First-principles data

Crystal, Space group, Case, Method, Remark, Result
rutile VO2, -, -, SCAN, -, D(E) averaged from about 0.2 eV below to about 0.2 eV above EF 0.452 states/eV per atom; spin polarisation in the vicinity of the Fermi level 100 %; largest single-site spin moment (m_max) 1.112 Bohr magnetons
W3Si4, I4/mmm, shear strain of +3.38% between the [110] and [001] directions, LDA, -, D(E) averaged from about 0.2 eV below to about 0.2 eV above EF 0.173 states/eV per atom
Nb2WTa2, I4mm, -, GGA-PBEsol, -, D(E) averaged from about 0.2 eV below to about 0.2 eV above EF 1.113 states/eV per atom; G_Hill 52.06 GPa; VRH Young's modulus 144.5 GPa; second-order elastic constant C11 305.2 GPa; second-order elastic constant C12 175.0 GPa; second-order elastic constant C13 168.3 GPa
AlRu3, Fm-3m, -, revTPSS, -, D(E) averaged from about 0.2 eV below to about 0.2 eV above EF 0.802 states/eV per atom; average Fermi velocity 2.444 10⁵ m/s; spin polarisation in the vicinity of the Fermi level -19.38 %; largest single-site spin moment (m_max) 0.931 Bohr magnetons
Pd2Zr2Ca, I4/mmm, -, r2SCAN+SOC, -, D(E) averaged from about 0.2 eV below to about 0.2 eV above EF 0.503 states/eV per atom
NbTiLa2Ge2, P-4m2, -, GGA-PBEsol, -, D(E) averaged from about 0.2 eV below to about 0.2 eV above EF 1.063 states/eV per atom
AlSb, P6_3/mmc, under biaxial strain of +1% in the (0001) plane, r²SCAN, -, D(E) averaged from about 0.2 eV below to about 0.2 eV above EF 0.319 states/eV per atom; average Fermi velocity 8.374 10⁵ m/s; mean in-plane stress σ∥ (positive = tensile) 0.564 GPa
ordered W0.8Mo0.2, Fmmm, under uniaxial strain of +1.6% in the [010] direction, r²SCAN, -, D(E) averaged from about 0.2 eV below to about 0.2 eV above EF 0.441 states/eV per atom; energy difference ΔE with respect to the unstrained lattice 4.749 meV per atom; uniaxial stress (tension positive) 6.106 GPa
PdBaGe2, R-3m, -, GGA-PBEsol, -, D(E) averaged from about 0.2 eV below to about 0.2 eV above EF 0.358 states/eV per atom; average Fermi velocity 5.685 10⁵ m/s; G_Hill 25.40 GPa; VRH Young's modulus 67.83 GPa; second-order elastic constant C11 125.0 GPa; second-order elastic constant C12 66.31 GPa
Pb3Si2, R-3m, -, r²SCAN, -, D(E) averaged from about 0.2 eV below to about 0.2 eV above EF 0.143 states/eV per atom
HfTiZrN3, Imm2, -, GGA-PBEsol, -, D(E) averaged from about 0.2 eV below to about 0.2 eV above EF 0.383 states/eV per atom; G_Hill 167.9 GPa; VRH Young's modulus 418.6 GPa; orientationally averaged unscreened plasma frequency 7.478 eV; directionally averaged resistivity–mean free path product 7.181 10⁻¹⁶ Ω m²; νH 0.246
Cu5Si, P-62m, -, optB88-vdW, -, D(E) averaged from about 0.2 eV below to about 0.2 eV above EF 0.325 states/eV per atom
Zn2LaSrSi2, P-3m1, -, HSE12s, "doubtful: the average over energy may be far from the value at the Fermi level itself, and can even change the other way", D(E) averaged from about 0.2 eV below to about 0.2 eV above EF 0.353 states/eV per atom
Ga2CoRh3, P2/m, -, r²SCAN, -, D(E) averaged from about 0.2 eV below to about 0.2 eV above EF 0.398 states/eV per atom; spin polarisation in the vicinity of the Fermi level -58.93 %; largest single-site spin moment (m_max) 2.219 Bohr magnetons
MoAs, P-6m2, -, rSCAN, -, D(E) averaged from about 0.2 eV below to about 0.2 eV above EF 0.430 states/eV per atom; average Fermi velocity 5.655 10⁵ m/s
D03 AlCu3, -, under biaxial strain of +2% in the (111) plane, PBEsol+D3(BJ), -, D(E) averaged from about 0.2 eV below to about 0.2 eV above EF 0.263 states/eV per atom; average Fermi velocity 11.79 10⁵ m/s; energy difference ΔE with respect to the unstrained lattice 10.84 meV per atom; mean in-plane stress σ∥ (positive = tensile) 7.357 GPa
Cu4Ni2Y, I4/mmm, using the YNi2Zn4 cell parameters, HSE, -, D(E) averaged from about 0.2 eV below to about 0.2 eV above EF 0.356 states/eV per atom
W2TaMo3, P4mm, on the lattice of Ti2TaMo3, HSE, -, D(E) averaged from about 0.2 eV below to about 0.2 eV above EF 0.370 states/eV per atom
ZnRh2Co, Cmmm, using the IrRh2Zn cell parameters, GGA-PBEsol, -, D(E) averaged from about 0.2 eV below to about 0.2 eV above EF 1.460 states/eV per atom; average Fermi velocity 2.634 10⁵ m/s; spin polarisation in the vicinity of the Fermi level -26.41 %; largest single-site spin moment (m_max) 1.603 Bohr magnetons
FeV2, C2/c, using the Mn2Fe cell parameters, HSE, -, D(E) averaged from about 0.2 eV below to about 0.2 eV above EF 0.505 states/eV per atom
Zn2MgBa, Fm-3m, -, optB88-vdW, -, D(E) averaged from about 0.2 eV below to about 0.2 eV above EF 0.640 states/eV per atom; average Fermi velocity 4.077 10⁵ m/s
ScGd3N, Pm-3m, -, r²SCAN, -, D(E) averaged from about 0.2 eV below to about 0.2 eV above EF 0.759 states/eV per atom; spin polarisation in the vicinity of the Fermi level 43.82 %; G_Hill 41.75 GPa; VRH Young's modulus 104.6 GPa; second-order elastic constant C11 112.5 GPa; second-order elastic constant C12 49.26 GPa
GaV4SiC2, P-6m2, -, GGA-PBEsol, -, D(E) averaged from about 0.2 eV below to about 0.2 eV above EF 0.491 states/eV per atom; G_Hill 134.7 GPa; VRH Young's modulus 331.6 GPa; second-order elastic constant C11 353.6 GPa; second-order elastic constant C12 97.38 GPa; second-order elastic constant C13 152.0 GPa
Ga4Co3Mn, P4/mmm, -, SCAN+rVV10, -, D(E) averaged from about 0.2 eV below to about 0.2 eV above EF 0.485 states/eV per atom; spin polarisation in the vicinity of the Fermi level 10.04 %; largest single-site spin moment (m_max) 3.108 Bohr magnetons
Ru2W2NbTa3, Pmm2, -, OFR2, -, D(E) averaged from about 0.2 eV below to about 0.2 eV above EF 0.417 states/eV per atom
Al2In3N3As2, R3m, -, HISS, doubtful, D(E) averaged from about 0.2 eV below to about 0.2 eV above EF 0.061 states/eV per atom
InHfTaC, P-3m1, using the TaNbInC cell parameters, WC, -, D(E) averaged from about 0.2 eV below to about 0.2 eV above EF 0.289 states/eV per atom
AlCuNi2, Fm-3m, -, r2SCAN+rVV10, -, D(E) averaged from about 0.2 eV below to about 0.2 eV above EF 0.559 states/eV per atom; average Fermi velocity 4.796 10⁵ m/s; orientationally averaged unscreened plasma frequency 6.329 eV; directionally averaged resistivity–mean free path product 7.136 10⁻¹⁶ Ω m²; relative total energy (P4/mmm phase taken as zero) 25.81 meV per atom
BaZn2SiSn, I4mm, on the lattice of BaZn2AlSn, r2SCAN+SOC, -, D(E) averaged from about 0.2 eV below to about 0.2 eV above EF 0.209 states/eV per atom
Sc2SbS, R-3m, -, r²SCAN, -, "D(E) averaged from about 0.2 eV below to about 0.2 eV above EF 0.462 states/eV per atom; average Fermi velocity 4.753 10⁵ m/s; orientationally averaged unscreened plasma frequency 3.854 eV; ħω_p,ab 4.203 eV; c-axis Drude plasma frequency 3.036 eV; directionally averaged resistivity–mean free path product 17.29 10⁻¹⁶ Ω m²"
SiC, Cm, -, GGA-PBEsol, -, D(E) averaged from about 0.2 eV below to about 0.2 eV above EF 0.172 states/eV per atom
AlIn3N3Sb, P3m1, -, HISS, -, D(E) averaged from about 0.2 eV below to about 0.2 eV above EF 0.120 states/eV per atom; G_Hill 40.78 GPa; VRH Young's modulus 109.1 GPa; second-order elastic constant C11 168.8 GPa; second-order elastic constant C12 93.96 GPa; second-order elastic constant C13 73.78 GPa